Relaxed structures from a DFT study of S on Sb's site at the Sb core of the 30° Shockley partial in AlSb (F-43m)

They can include metastable forms and reference structures, such as a clean host or a free molecule. Learned potentials proposed many of the starting structures, and made any amorphous part.

The defect in the dipole's cell (Al288SSb287), relaxed in r2SCAN:
576
Lattice="23.3494 -21.4254 1.0394 22.1577 21.4254 -0.9375 0 0 17.4789" pbc="T T T"
Sb 13.611 10.241 -0.398
Al 16.151 11.125 -0.261
Al 31.299 11.18 -0.328
Sb 18.718 6.674 -0.211
Sb 26.312 6.679 -0.178
Al 21.249 7.56 -0.175
Al 28.827 7.574 -0.236
Sb 21.23 10.238 -0.19
Sb 28.797 10.25 -0.241
Al 23.756 11.129 -0.185
Sb 16.182 13.81 -0.233
Al 18.721 14.695 -0.156
Al 26.293 14.704 -0.184
Sb 23.869 3.109 -0.091
Al 18.774 3.998 -0.135
Al 26.383 4.004 -0.117
Sb 23.77 13.807 -0.147
Sb 18.794 17.374 -0.061
Sb 26.339 17.379 -0.1
Al 23.995 0.436 0.04
Al 21.333 18.28 -0.034
Sb 13.861 -0.469 0.142
Al 16.382 0.44 0.062
Al 14.084 -3.129 0.28
Al 29.269 -3.119 0.253
Sb 31.912 -7.566 0.422
Sb 34.463 -3.911 0.417
Al 11.623 -6.645 0.502
Al 34.443 -6.617 0.524
Sb 11.572 -3.959 0.484
Sb 9.132 -7.584 0.64
Al 6.701 -3.144 0.751
Al 37.023 -3.067 0.912
Sb 6.957 -0.473 0.924
Al 4.448 0.453 1.04
Sb 44.89 -0.465 1.187
Al 42.396 0.449 1.246
Sb 4.647 3.126 1.318
Sb 37.196 -0.407 1.377
Al 7.222 3.966 1.397
Sb 7.257 6.656 1.505
Al 37.579 4.084 1.618
Sb 37.62 6.746 1.66
Al 9.799 7.538 1.698
Sb 12.348 2.982 1.842
Sb 35.072 3.26 1.812
Al 32.585 7.636 1.805
Sb 32.565 10.299 1.829
Al 12.344 11.167 1.761
Sb 14.878 6.629 1.87
Sb 30.094 6.689 1.939
Sb 17.418 10.225 1.935
Al 14.902 3.932 1.956
Al 30.158 4.011 2.005
Sb 22.525 6.675 2.016
Al 17.418 7.538 1.959
Al 25.048 7.568 2.007
Sb 25.023 10.245 1.995
Al 19.953 11.119 1.991
Al 27.543 11.145 1.953
Sb 19.98 13.801 2.03
Sb 27.548 13.823 1.99
Al 22.511 14.698 2.046
Sb 32.741 -0.453 2.118
Sb 20.065 3.113 2.066
Sb 27.652 3.111 2.07
Al 22.59 3.999 2.08
Sb 22.578 17.377 2.14
Al 25.11 18.285 2.11
Sb 25.298 -0.459 2.218
Al 20.192 0.442 2.224
Al 27.81 0.437 2.18
Sb 17.672 -0.449 2.256
Al 12.497 0.322 2.326
Sb 20.404 -18.296 2.398
Al 22.927 -17.393 2.361
Sb 22.996 -14.716 2.445
Al 22.991 -6.689 2.448
Sb 22.927 -4.015 2.372
Al 17.845 -3.119 2.389
Al 25.449 -3.131 2.379
Al 17.974 -13.801 2.507
Al 25.526 -13.826 2.458
Sb 17.978 -11.131 2.532
Sb 25.55 -11.149 2.485
Al 28.085 -10.27 2.533
Al 20.495 -10.247 2.484
Sb 20.47 -7.574 2.462
Sb 28.075 -7.59 2.5
Al 15.405 -6.683 2.537
Sb 15.339 -4.012 2.474
Sb 30.564 -4.014 2.479
Al 33.089 -3.078 2.532
Al 30.607 -6.693 2.581
Al 35.053 0.72 2.623
Sb 33.168 -11.188 2.69
Al 12.918 -10.229 2.653
Sb 12.886 -7.553 2.665
Sb 35.715 -7.559 2.741
Al 10.385 -3.023 2.717
S 10.402 -0.683 2.731
Al 7.905 -6.694 2.851
Sb 7.916 -4.015 2.93
Al 38.264 -6.703 2.98
Sb 38.325 -4.022 3.073
Al 8.319 0.342 3.114
Al 40.888 -3.145 3.17
Sb 3.153 -0.458 3.204
Al 0.643 0.453 3.286
Sb 41.149 -0.475 3.409
Al 38.652 0.4 3.516
Sb 8.532 3.015 3.579
Sb 38.804 3.101 3.752
Sb 11.072 6.615 3.921
Al 36.36 7.636 3.853
Al 11.072 3.914 3.966
Al 33.868 4.187 4.005
Sb 33.827 6.827 3.996
Al 13.606 7.543 4.03
Sb 13.611 10.242 3.971
Al 31.307 11.153 4.038
Al 28.83 7.575 4.128
Sb 28.796 10.248 4.127
Al 16.149 11.131 4.108
Sb 16.175 13.818 4.139
Sb 16.236 3.099 4.176
Sb 31.426 3.111 4.177
Al 18.772 3.992 4.231
Al 26.382 3.999 4.248
Sb 18.714 6.669 4.157
Sb 26.317 6.675 4.188
Al 21.246 7.557 4.192
Sb 21.228 10.234 4.177
Al 23.754 11.127 4.183
Sb 23.769 13.805 4.222
Al 18.716 14.698 4.216
Al 26.292 14.702 4.192
Al 31.521 0.413 4.327
Sb 23.869 3.108 4.272
Sb 18.781 17.378 4.318
Sb 26.338 17.379 4.28
Al 21.321 18.282 4.335
Sb 21.509 -0.453 4.397
Sb 29.021 -0.461 4.408
Al 16.367 0.434 4.423
Al 24.02 0.436 4.387
Sb 24.183 -18.293 4.536
Al 26.727 -17.4 4.546
Al 21.647 -3.124 4.542
Sb 13.837 -0.481 4.54
Al 19.148 -17.398 4.597
Sb 26.791 -14.721 4.64
Al 21.736 -13.824 4.636
Sb 24.261 -7.582 4.64
Al 19.201 -6.686 4.643
Sb 19.134 -4.014 4.568
Sb 26.732 -4.026 4.586
Al 29.257 -3.124 4.629
Sb 19.217 -14.719 4.675
Al 29.336 -13.844 4.712
Sb 29.364 -11.156 4.731
Sb 21.754 -11.146 4.665
Al 24.279 -10.258 4.665
Al 16.714 -10.244 4.723
Sb 16.687 -7.576 4.704
Al 26.791 -6.702 4.671
Al 14.087 -3.144 4.678
Sb 14.2 -11.128 4.806
Al 31.903 -10.26 4.85
Sb 31.916 -7.563 4.791
Sb 34.48 -3.909 4.781
Al 11.624 -6.676 4.87
Al 34.449 -6.617 4.89
Sb 11.579 -3.989 4.897
Sb 9.131 -7.606 5.018
Al 6.7 -3.142 5.165
Al 35.107 0.72 5.24
Al 37.062 -3.101 5.259
Sb 6.972 -0.47 5.302
Al 4.451 0.452 5.386
Sb 44.853 -0.459 5.55
Al 42.346 0.449 5.637
Sb 37.421 -0.473 5.723
Sb 4.647 3.123 5.687
Al 7.217 3.964 5.754
Al 37.602 4.088 5.948
Sb 7.256 6.656 5.856
Sb 37.626 6.749 6.014
Sb 35.113 3.237 6.135
Al 9.796 7.54 6.071
Al 12.342 11.167 6.13
Sb 12.396 3.034 6.228
Sb 14.895 6.657 6.244
Al 32.578 7.637 6.209
Sb 32.564 10.294 6.215
Al 14.937 3.97 6.335
Al 30.147 4.012 6.342
Sb 30.087 6.688 6.308
Al 17.433 7.553 6.329
Sb 17.424 10.235 6.301
Al 27.53 11.115 6.325
Sb 20.074 3.113 6.43
Sb 27.643 3.109 6.438
Al 22.595 3.997 6.447
Sb 22.524 6.671 6.382
Al 25.045 7.557 6.372
Sb 25.011 10.23 6.364
Al 19.959 11.122 6.359
Sb 19.982 13.801 6.396
Sb 27.518 13.785 6.367
Al 22.51 14.698 6.414
Sb 32.954 -0.393 6.475
Sb 22.57 17.376 6.504
Al 25.095 18.288 6.481
Sb 17.738 -0.458 6.574
Sb 25.268 -0.463 6.597
Al 20.241 0.442 6.564
Al 27.768 0.435 6.576
Al 22.92 -17.393 6.729
Sb 22.922 -4.017 6.739
Al 25.443 -3.134 6.748
Sb 20.392 -18.296 6.77
Sb 22.992 -14.715 6.814
Al 25.523 -13.823 6.824
Sb 20.468 -7.574 6.83
Al 22.988 -6.69 6.816
Sb 15.38 -4.042 6.835
Sb 30.588 -3.991 6.844
Al 17.875 -3.128 6.75
Al 12.64 0.403 6.797
Al 17.978 -13.799 6.87
Sb 17.978 -11.131 6.898
Sb 25.551 -11.144 6.853
Al 28.088 -10.263 6.905
Al 20.495 -10.247 6.851
Sb 28.083 -7.58 6.871
Al 15.426 -6.711 6.899
Al 30.618 -6.676 6.949
Al 33.12 -3.043 6.89
Al 12.934 -10.282 7.006
Sb 12.922 -7.623 6.996
Sb 33.166 -11.187 7.06
Sb 35.71 -7.558 7.113
Al 7.872 -6.756 7.229
Al 10.381 -3.262 7.205
Sb 7.87 -4.099 7.328
Al 38.256 -6.7 7.359
Sb 38.305 -4.016 7.468
Al 40.864 -3.133 7.547
Sb 3.134 -0.453 7.544
Al 0.636 0.457 7.624
Al 8.015 0.463 7.619
Sb 41.055 -0.453 7.812
Sb 10.383 -0.668 7.88
Al 38.548 0.481 7.966
Sb 8.468 3.099 7.979
Sb 38.781 3.158 8.136
Al 36.365 7.607 8.222
Al 11.06 3.913 8.339
Sb 11.066 6.617 8.294
Sb 13.61 10.246 8.34
Al 33.864 4.058 8.351
Sb 33.851 6.728 8.355
Al 13.603 7.55 8.401
Al 31.294 11.146 8.413
Sb 16.276 3.109 8.544
Sb 31.387 3.134 8.536
Sb 18.728 6.683 8.527
Al 28.824 7.558 8.502
Sb 21.229 10.239 8.548
Sb 28.79 10.229 8.499
Al 16.151 11.128 8.476
Sb 16.179 13.812 8.504
Al 31.598 0.47 8.618
Sb 23.87 3.106 8.644
Al 18.798 4.008 8.6
Al 26.383 3.998 8.62
Sb 26.309 6.671 8.56
Al 21.257 7.563 8.562
Al 23.754 11.125 8.554
Sb 23.757 13.801 8.594
Al 18.718 14.696 8.58
Al 26.276 14.694 8.564
Sb 29.088 -0.451 8.746
Sb 18.783 17.375 8.675
Sb 26.307 17.369 8.652
Al 21.319 18.282 8.7
Sb 21.501 -0.454 8.775
Al 16.564 0.449 8.778
Al 24.007 0.433 8.768
Sb 24.18 -18.291 8.901
Al 26.721 -17.393 8.915
Sb 19.142 -4.019 8.942
Al 21.651 -3.125 8.914
Sb 14.11 -0.493 8.861
Al 19.144 -17.389 8.97
Sb 19.211 -14.71 9.047
Sb 26.789 -14.716 9.006
Al 21.732 -13.819 9.006
Sb 21.752 -11.141 9.035
Al 24.278 -10.254 9.034
Sb 24.262 -7.577 9.01
Al 19.201 -6.692 9.015
Al 26.793 -6.695 9.039
Sb 26.737 -4.017 8.953
Al 14.138 -3.174 9.034
Al 29.266 -3.119 8.992
Al 29.339 -13.857 9.079
Sb 29.365 -11.165 9.099
Al 16.712 -10.26 9.095
Sb 16.69 -7.59 9.08
Sb 14.198 -11.155 9.18
Al 31.9 -10.26 9.219
Sb 31.911 -7.563 9.161
Al 11.687 -6.864 9.235
Sb 34.464 -3.909 9.156
Al 34.444 -6.616 9.263
Sb 11.708 -4.239 9.252
Sb 9.136 -7.627 9.389
Al 6.656 -3.138 9.531
Al 37.025 -3.065 9.649
Sb 6.72 -0.454 9.746
Al 4.267 0.478 9.802
Sb 44.873 -0.461 9.895
Al 42.382 0.452 9.97
Sb 37.2 -0.404 10.114
Sb 4.613 3.138 10.07
Al 7.191 3.986 10.166
Sb 7.244 6.672 10.248
Al 37.577 4.089 10.36
Sb 37.615 6.753 10.406
Al 9.792 7.542 10.446
Al 32.583 7.619 10.546
Al 12.342 11.17 10.5
Sb 12.443 3.064 10.574
Sb 35.071 3.26 10.553
Sb 14.911 6.678 10.608
Sb 32.569 10.275 10.57
Al 14.969 3.998 10.694
Al 30.154 4.002 10.746
Sb 30.09 6.678 10.68
Al 17.445 7.567 10.699
Al 25.048 7.56 10.746
Sb 17.427 10.246 10.674
Sb 25.014 10.233 10.735
Al 19.96 11.129 10.731
Al 27.532 11.12 10.692
Sb 27.527 13.79 10.729
Sb 20.082 3.116 10.805
Sb 27.647 3.106 10.811
Al 22.6 4.002 10.819
Sb 22.528 6.675 10.755
Sb 19.974 13.807 10.769
Al 22.501 14.697 10.787
Sb 10.447 -0.684 10.85
Sb 32.74 -0.452 10.859
Al 27.802 0.433 10.923
Sb 22.548 17.374 10.88
Al 25.069 18.283 10.854
Sb 17.782 -0.456 10.991
Sb 25.288 -0.459 10.963
Al 12.842 0.435 11.001
Al 20.269 0.447 10.963
Sb 20.396 -18.294 11.134
Al 22.918 -17.387 11.095
Sb 22.924 -4.013 11.114
Al 17.89 -3.128 11.128
Al 25.447 -3.131 11.12
Sb 22.992 -14.712 11.182
Al 17.972 -13.801 11.249
Al 25.522 -13.822 11.192
Sb 25.547 -11.145 11.222
Al 20.492 -10.246 11.225
Sb 20.467 -7.572 11.206
Sb 28.073 -7.589 11.24
Al 22.988 -6.688 11.189
Sb 15.398 -4.045 11.216
Sb 30.562 -4.012 11.219
Sb 17.974 -11.131 11.277
Al 28.084 -10.27 11.272
Al 15.433 -6.716 11.275
Al 30.605 -6.691 11.322
Al 33.089 -3.077 11.272
Sb 33.166 -11.184 11.43
Al 12.947 -10.319 11.399
Sb 12.948 -7.673 11.414
Al 10.426 -3.307 11.397
Al 35.055 0.72 11.363
Sb 35.715 -7.556 11.48
Al 7.88 -6.741 11.591
Al 38.263 -6.701 11.719
Sb 7.892 -4.08 11.668
Sb 38.324 -4.02 11.812
Al 40.886 -3.142 11.91
Al 8.171 0.393 11.892
Sb 3.022 -0.46 11.957
Al 0.548 0.463 12.03
Sb 41.156 -0.472 12.149
Al 38.656 0.402 12.257
Sb 8.515 3.048 12.331
Sb 38.802 3.104 12.494
Al 36.362 7.632 12.614
Al 11.088 3.901 12.7
Al 33.868 4.185 12.749
Sb 11.076 6.609 12.655
Sb 33.827 6.825 12.742
Sb 13.611 10.249 12.71
Al 13.607 7.553 12.767
Al 16.15 11.137 12.849
Al 31.307 11.141 12.775
Sb 16.271 3.115 12.914
Sb 31.425 3.11 12.919
Sb 18.728 6.682 12.897
Sb 26.315 6.672 12.93
Al 21.256 7.564 12.933
Al 28.829 7.568 12.87
Sb 21.231 10.24 12.917
Sb 28.795 10.239 12.866
Al 23.755 11.127 12.923
Sb 16.173 13.823 12.88
Al 26.282 14.699 12.925
Sb 23.868 3.108 13.017
Al 18.794 4.007 12.97
Al 26.38 3.997 12.99
Sb 23.762 13.803 12.96
Al 18.714 14.701 12.959
Sb 26.325 17.373 13.005
Al 16.5 0.448 13.144
Al 24.02 0.435 13.143
Al 31.518 0.412 13.069
Sb 18.774 17.38 13.062
Al 21.312 18.284 13.083
Sb 14.027 -0.469 13.231
Sb 29.017 -0.46 13.151
Sb 21.51 -0.45 13.172
Sb 24.157 -18.287 13.277
Al 19.146 -17.397 13.338
Al 26.698 -17.382 13.293
Sb 19.142 -4.011 13.327
Sb 26.729 -4.026 13.328
Al 21.652 -3.122 13.292
Sb 19.215 -14.717 13.418
Sb 26.78 -14.707 13.381
Al 21.735 -13.822 13.377
Sb 21.751 -11.144 13.407
Al 24.277 -10.257 13.406
Sb 24.258 -7.58 13.382
Al 19.202 -6.685 13.394
Al 26.789 -6.702 13.411
Al 14.117 -3.146 13.38
Al 29.254 -3.124 13.37
Al 29.328 -13.838 13.46
Sb 29.362 -11.152 13.473
Al 16.714 -10.246 13.474
Sb 16.689 -7.577 13.464
Sb 31.916 -7.561 13.531
Sb 34.481 -3.908 13.521
Sb 14.202 -11.134 13.59
Al 31.902 -10.259 13.591
Al 11.671 -6.774 13.586
Al 34.45 -6.616 13.631
Sb 11.659 -4.127 13.589
Sb 9.145 -7.624 13.746
Al 6.677 -3.127 13.879
Al 37.064 -3.1 14.001
Sb 6.78 -0.448 14.034
Al 35.112 0.719 13.98
Al 4.311 0.47 14.121
Sb 44.837 -0.459 14.324
Al 42.334 0.448 14.394
Sb 4.622 3.132 14.421
Sb 37.428 -0.473 14.465
Al 7.204 3.966 14.5
Sb 7.25 6.658 14.602
Al 37.603 4.087 14.697
Sb 37.628 6.749 14.772
Al 9.797 7.532 14.806
Sb 10.291 -0.603 14.912
Sb 12.433 3.053 14.946
Sb 35.114 3.236 14.878
Al 12.342 11.166 14.871
Sb 14.907 6.676 14.976
Al 32.579 7.644 14.953
Sb 17.43 10.244 15.042
Sb 32.564 10.303 14.961
Al 14.949 3.994 15.061
Al 30.147 4.015 15.085
Sb 22.525 6.673 15.126
Sb 30.088 6.692 15.051
Al 17.441 7.564 15.066
Al 25.046 7.56 15.114
Sb 25.015 10.234 15.104
Al 19.963 11.128 15.1
Al 27.534 11.125 15.06
Sb 19.985 13.806 15.137
Sb 27.529 13.796 15.094
Sb 32.957 -0.393 15.213
Sb 20.07 3.115 15.179
Sb 27.643 3.111 15.181
Al 22.593 3.998 15.192
Al 22.514 14.701 15.155
Sb 22.576 17.378 15.245
Al 25.104 18.289 15.214
Al 20.218 0.444 15.341
Al 27.767 0.437 15.322
Sb 25.266 -0.462 15.351
Sb 17.706 -0.446 15.379
Al 12.657 0.394 15.355
Sb 20.386 -18.297 15.513
Al 22.912 -17.39 15.476
Sb 22.921 -4.015 15.49
Al 17.863 -3.117 15.501
Al 25.442 -3.133 15.494
Sb 22.991 -14.713 15.557
Al 17.979 -13.797 15.616
Al 25.521 -13.821 15.57
Sb 17.977 -11.128 15.649
Sb 25.55 -11.142 15.595
Al 28.088 -10.262 15.648
Al 20.495 -10.245 15.597
Sb 20.467 -7.572 15.581
Sb 28.084 -7.579 15.611
Al 15.413 -6.688 15.649
Al 22.988 -6.689 15.562
Sb 15.362 -4.018 15.582
Sb 30.588 -3.991 15.584
Al 33.12 -3.043 15.63
Al 30.618 -6.676 15.689
Al 10.375 -3.105 15.721
Sb 33.167 -11.192 15.799
Al 12.925 -10.244 15.782
Sb 12.902 -7.576 15.799
Sb 35.71 -7.559 15.854
Al 7.882 -6.731 15.942
Sb 7.904 -4.075 16.014
Al 38.256 -6.7 16.102
Sb 38.305 -4.016 16.211
Al 8.224 0.405 16.197
Al 40.865 -3.135 16.295
Sb 3.138 -0.456 16.332
Al 0.641 0.455 16.4
Sb 41.057 -0.456 16.57
Al 38.55 0.476 16.713
Sb 8.488 3.059 16.691
Sb 38.785 3.151 16.879
Al 11.053 3.897 17.047
Sb 11.071 6.605 17.027
Al 36.361 7.626 16.973
Al 33.867 4.063 17.091
Sb 33.852 6.735 17.098
Al 13.601 7.542 17.137
Sb 16.243 3.106 17.284
Sb 31.39 3.137 17.276
Al 31.603 0.473 17.356
Sb 21.483 -0.452 17.54
Sb 29.095 -0.451 17.485
Sb 24.182 -18.291 17.644
Al 19.146 -17.391 17.716
Al 26.724 -17.394 17.657
Al 21.735 -13.82 17.75
Sb 19.125 -4.01 17.694
Sb 26.741 -4.018 17.694
Al 21.639 -3.124 17.661
Sb 19.215 -14.713 17.789
Sb 26.791 -14.717 17.751
Al 29.341 -13.857 17.824
Sb 29.366 -11.166 17.842
Sb 21.756 -11.143 17.777
Al 24.281 -10.255 17.776
Al 16.707 -10.243 17.841
Sb 16.676 -7.572 17.829
Sb 24.266 -7.578 17.751
Al 19.192 -6.684 17.762
Al 26.796 -6.695 17.779
Sb 14.191 -11.129 17.944
Al 31.902 -10.264 17.958
